compound	symmetry	system	method	remark	result
SrCa5Ag6	P2/m	neutral Sr_Ca defect (site 2 of 3), 24-atom supercell	HSE12s	-	average DOS within approximately ±0.4 eV of the Fermi level 0.601 states/eV per atom
Ni8ZnSi2	Immm	-	DFT-PBEsol	-	average volume per atom 10.9 Å³ per atom
K2TlInO4	P2/m	-	DD-r²SCANH	-	calculated largest eigenvalue gap in the neighborhood of the Fermi level 3.502 eV; calculated energy gap between occupied and unoccupied states 3.502 eV
Ba2Y2O5	C2/m	-	DFT-r2SCAN	-	unit cell dimension a 12.35 Å; unit-cell parameter b 4.302 Å; lattice parameter c 7.078 Å; volumetric mass density 5.655 g/cc; average nearest-neighbor distance ⟨dNN⟩ 2.348 Å; β (conventional cell) 123.7 °
KLi2VO4	I-42m	-	DFT-PBEsol	-	electron effective mass m* 4.28 m_0
Ag12Zn3Ga	P4/mmm	neutral Ag_Zn defect (site 1 of 2), 32-atom supercell	DFT-HSE06	-	average DOS within approximately ±0.4 eV of the Fermi level 0.233 states/eV per atom
BaZrAs2O8	C2/m	Sn_As defect, substitution level 1/8	DFT (LDA)	doubtful: it includes the strain energy of another functional's geometry	substitutional energy 2.00 eV
AuAsTe	C2/m	(001)-oriented surface, 19.7 Å thick layer	r²SCAN+D3(BJ)	-	work function 4.52 eV
Nb4AlGeC2	P-6m2	neutral V_Nb defect (site 2 of 2), relative to the pure elements, supercell of 32 atoms	PET-MAD-S 1.6 (machine-learned potential)	-	energy of formation 3.78 eV
Ba2MgF6	I4/mmm	(100) surface, 8.0 Å film	r²SCAN+SOC	doubtful: it includes the strain energy of another functional's geometry	γ_surf 0.57 J m-2
BaRuRhP2	I-4m2	neutral B_i defect, relative to the pure elements, supercell of 25 atoms	DFT-PBEsol	-	energy of formation 1.02 eV
Co3Ga	-	(100) thin film, ~7 Å thick	PBEsol+DMFT	-	max. long-lived d moment (PM state) 1.417 μB; maximum instantaneous local moment of a d shell 1.793 μB; effective mass enhancement 3.131
hexagonal delafossite YCuO2	-	Mn_Cu defect, substitution level 1/8	r²SCAN+rVV10	-	net spin magnetization integrated over the cell 4 μB; max. atomic spin moment ms 3.547 μB
Ru2CoNi3	P3m1	(11-20) surface, 3.9 Å film	DFT-PBEsol	-	net magnetic moment μ 0.57 μB/atom
YScIn2N4	P21/m	-	SevenNet-l3i5 (machine-learned potential)	-	Hill-averaged shear modulus GH 85.11 GPa; E_VRH 217.2 GPa; Poisson's ratio νH in the Hill approximation 0.276; vL (polycrystal) 6.437 km/s; polycrystalline shear wave velocity 3.583 km/s; Debye temperature from elastic constants 503.5 K
Mn2Ga2Si	P-3m1	-	SevenNet-0 (machine-learned potential)	without LO-TO splitting	ω_max(Γ) 310 1/cm
MnFeS2	P-4m2	-	rVV10	doubtful	average Fermi velocity 0.999 10⁵ m/s; spin polarization around the Fermi energy 49.71 %; Hill-averaged shear modulus GH 20.44 GPa; E_VRH 50.68 GPa; elastic modulus C11 81.99 GPa; elastic modulus C12 29.14 GPa
YAgS2	-	(001) thin film, slab thickness of about 12 Å, indexed in the ordered cell, S atoms nearest the surface replaced with Se	DFT-r2SCAN	-	calculated lowest direct bandgap 2.255 eV
Zn3Ga2Se6	R3	neutral Ga vacancy (site 1 of 2), 44-atom cell	PBEsol+SOC	doubtful: the moment doesn't fit the electron count, so bands are partly filled on this k-mesh	net spin magnetization integrated over the cell 2.216 μB; max. atomic spin moment ms 0.259 μB; maximum on-site orbital magnetic moment (absolute value) 0.015 μB
Ta2VN3	R32	-	LAK	-	formation energy -1.25 eV per atom
Co3Ni2	R-3m	(11-20)-oriented surface, 6.1 Å thick layer	DFT-r2SCAN	-	average DOS within approximately ±0.2 eV of the Fermi level 0.917 states/eV per atom; spin polarization around the Fermi energy -67.21 %; max. atomic spin moment ms 2.095 μB
KTlS	P21/m	(100) surface, 22.2 Å film	DFT-r2SCAN	-	γ_surf 0.20 J m-2
FeAl3Si2	Pbcn	Zn_Al defect (10-fold site), substitution level 1/12	HSEsol	-	average DOS within approximately ±0.4 eV of the Fermi level 0.210 states/eV per atom
BaSnO3	R-3	(11-20)-oriented surface, 8.5 Å thick layer	AM05	doubtful: it includes the strain energy of another functional's geometry	γ_surf 0.73 J m-2
Mg2ScZn	P4mm	-	DFT-r2SCAN	-	unit cell dimension a 3.179 Å; lattice parameter c 8.069 Å
GaAl6BN8	F-43m	-	GW (G₀W₀@r²SCAN)	-	calculated largest eigenvalue gap in the neighborhood of the Fermi level 4.738 eV; calculated energy gap between occupied and unoccupied states 4.738 eV
Au2ZnAl2	Pmmn	(100) surface, 10.7 Å film	DFT (LDA)	doubtful: it includes the strain energy of another functional's geometry	γ_surf 1.21 J m-2
FeGeOSe	Pca21	nanosheet, 2 monolayers	BEEF-vdW	not the ground state; doubtful: the cells may differ in a second way, such as a distortion that only some of them made, so their differences needn't come from the stated change	IP 4.73 eV
AlBiS2	P2/c	-	WC	doubtful: it includes the strain energy of another functional's geometry	formation energy -0.89 eV per atom
Zn3S2Te	P3m1	Sb substituting for Te, 1 in 4	DFT-r2SCAN	-	calculated largest eigenvalue gap in the neighborhood of the Fermi level 0.264 eV
Ir3RhAl6	P3m1	-	OFR2	-	average DOS within approximately ±0.4 eV of the Fermi level 0.472 states/eV per atom
BaVAsO6	P312	-	WC	-	hole effective mass mh* harmonically averaged over directions 1.853 m_0